Simulation summary

A sheet of TlNbOBr4 (space group C2) (1 layer) was studied in r2SCAN, where its electron effective mass equals 0.65 electron masses.
A (100)-oriented surface of orthorhombic GaSi2Y2 (space group Immm, #71) (slab thickness = 6.0 Å) was studied in SCAN+rVV10, where its density of states within about 0.2 eV of the Fermi level equals 0.710 states/eV per atom.
Within PET-OMat-S (machine-learned potential), HfMoN2 (space group Pnma) is found to have a lowest optical phonon at the zone centre (negative if imaginary) of 90.48 cm⁻¹.
Pb incorporated on the Ti sublattice (11-fold site) in hexagonal SnTi2 (space group P63/mmc, #194) (substitution level 1/24) was studied in LDA (remark: doubtful: it includes the strain energy of another functional's geometry), where its substitution energy equals 2.66 eV.
Within MS-B86bl, Cr incorporated on the Lu sublattice in fergusonite lutetium orthotantalate (space group C2/c, #15) (substitution level 1/4) is found to have a net spin moment of the cell of 3 μB and a largest spin moment on one atom of 2.866 μB.
A neutral Nb vacancy (next to 3 Al, 3 Co, 9 Fe and 1 Nb) in trigonal AlCoFe7Nb3 (space group P3m1, #156) (supercell size: 36 atoms, reference: pure elements) was studied in PET-OMat-S (machine-learned potential) (remark: not the ground state), where its formation energy equals 3.14 eV.
The (110) surface of RhNiCuGa (space group F-43m) (10.2 Å film) was studied in EV93, where its work function equals 4.22 eV.
A (100)-oriented surface of tetragonal Ag4Au5 (space group I4/mmm, #139) (slab thickness = 13.0 Å) was studied in HSE06 (remark: doubtful: it includes the strain energy of another functional's geometry), where its surface energy equals 1.01 J/m².
Within r2SCAN, a (100)-oriented surface of tetragonal Ag4Au4Pd (space group I4/mmm, #139) (slab thickness = 8.6 Å) (remark: doubtful) is found to have a density of states within about 0.2 eV of the Fermi level of 0.341 states/eV per atom.
Within mBEEF, cubic InMg3O (space group Pm-3m, #221) is found to have a density of states within about 0.4 eV of the Fermi level of 0.300 states/eV per atom.
The (100) surface of AgCl (space group P42/mnm) (3.5 Å film) was studied in HSE06, where its electron affinity equals 3.04 eV. Measurements on AgCl (Fm-3m) find an electron affinity of 3 eV.
A neutral Au vacancy in Ba2AuZn3 (space group Fmmm) (36-atom cell) was studied in r2SCAN, where its density of states within about 0.4 eV of the Fermi level equals 0.718 states/eV per atom.
Vanadium incorporated on the Ti sublattice in tetragonal MoTi2Zr (space group P4/mmm, #123) (substitution level 1/16) was studied in r2SCAN+D3(BJ), where its substitution energy equals 0.10 eV.
Se substituting for Te (site 1 of 2) in La8PtAs3Te4 (space group R-3m) (1 in 8) was studied in r2SCAN+SOC (remark: doubtful: it includes the strain energy of another functional's geometry), where its substitution energy equals -0.51 eV.
Within PBEsol, Rh incorporated on the Sr sublattice in tetragonal CuO2Sr (substitution level 1/8) is found to have a substitution energy of 6.23 eV.
A (001)-oriented surface of cubic AsBiPd (space group P213, #198) (slab thickness = 9.5 Å) was studied in SCAN+rVV10, where its density of states within about 0.2 eV of the Fermi level equals 0.417 states/eV per atom.
rhombohedral ordered ZnS0.5Te0.5 (space group R3m, #160) was studied in r2SCAN, where its volume equals 23.9 Å³ per atom.
Ga incorporated on the Pt sublattice (site 2 of 5) in trigonal Cu7Pt5 (space group P3m1, #156) (Ga doping level: 6.67%) was studied in PBEsol, where its density of states within about 0.4 eV of the Fermi level equals 0.497 states/eV per atom.
Hg incorporated on the Cd sublattice in wurtz-stannite CdGeLi2O4 (substitution level 1/4) was studied in r2SCAN, where its calculated widest gap near the Fermi level equals 2.474 eV and its calculated gap between filled and empty levels equals 2.474 eV.
Within vdW-DF2, tetragonal CdCu2GeTe4 (space group I-42m, #121) is found to have a calculated gap between filled and empty levels of 0.000 eV.
Within HSE06, CsLiFeS2 (space group Cmme) is found to have a calculated widest gap near the Fermi level of 1.889 eV, a calculated gap between filled and empty levels of 1.889 eV and a largest spin moment on one atom of 3.526 μB.
Within SevenNet-l3i5 (machine-learned potential), a neutral Co vacancy (5-fold site) in Y2CuCo3Ge4 (space group P-4m2) (30-atom cell, from the pure elements) is found to have a formation energy of 0.15 eV.
Within LDA, a (100)-oriented surface of orthorhombic BiSc5 (space group Cmmm, #65) (slab thickness = 6.7 Å) is found to have a work function of 2.72 eV.
monoclinic AsMg8O2S5 (space group Cc, #9) (middle impurity pair) was studied in HLE17, where its net spin moment of the cell equals 1.995 μB and its largest spin moment on one atom equals 0.405 μB.